{"formula": "Ba4SnCl10 (barium tin chloride)", "sg": "I4/m, tetragonal", "xc": "r²SCAN", "computed band gap [eV]": 4.4}